Computed values

CdSnGeO5 (C2/c, no. 15) by LDA (remark: doubtful) => hole mass (harmonic mean over directions) 4.472 m_e
Mg3CuAl3Ge2 (P-62m, no. 189) by PET-MAD-S 1.6 (machine-learned potential) => volume 17.2 Å³/atom
FeRh3AlGa (I4/mmm, no. 139) by HSE06 => net moment 0.77 μB/atom
ordered AgMg0.5Zn0.5As (P-4m2, no. 115) by PBEsol => energy of formation -0.11 eV/atom
Mg4SnSe2Te3 (R3m) by PET-OMat-S (machine-learned potential) => lowest optical phonon at the zone centre (negative if imaginary) 44.04 cm⁻¹
AuVO3 (R-3, no. 148) by HSE06 => volume 12.3 Å³/atom
CsIn4Br5 (I4/m, no. 87) by HISS+SOC => calculated band gap 2.78 eV
TaRuBi (F-43m, no. 216) by r2SCAN => hole mass (harmonic mean over directions) 0.639 m_e
ordered Sn0.75Ge0.25S2 (C2, no. 5) by PBEsol => mean electronic relative permittivity 5.947, long-wavelength refractive index (mean over directions) 2.439
V2MoAu (P4/mmm) by HSEsol => elastic constant C13 169.3 GPa, elastic constant C33 333.2 GPa, elastic constant C44 70.37 GPa, Poisson's ratio (Hill average) 0.368, longitudinal speed of sound in a polycrystal 5.291 km/s, transverse speed of sound in a polycrystal 2.416 km/s
Cd3Zn2Se2Te3 (R3m) by LDA (remark: doubtful: it includes the strain energy of another functional's geometry) => energy of formation -0.44 eV/atom
Ti3W5 (I-4m2) by BEEF-vdW => volume 16.1 Å³/atom
LiMgN3O6 (R3m, no. 160) by r2SCAN => density 2.288 g/cm³, mean distance to the nearest neighbour 1.389 Å, lattice constant a 8.022 Å, lattice constant c 6.612 Å, mean distance from the Li site to its 12 nearest neighbours 2.659 Å
Zr3Si3N8 (R-3m, no. 166) by HSE06 => volume 10.8 Å³/atom
BaCaNi (P2_1/m, no. 11), +2% strain along [100], no Poisson relaxation by PBEsol+DMFT => largest lasting moment of a d shell in the paramagnet 0.085 μB, largest instantaneous moment of a d shell 0.886 μB, mass enhancement of the quasiparticles 1.149
BaLaNO (R3m), +1.5% biaxial strain in the (10-10) plane, other dimensions held by HSE06 => mean distance to the nearest neighbour 2.600 Å, shortest distance from O to its first shell of neighbours 2.710 Å, longest distance from O to its first shell of neighbours 2.786 Å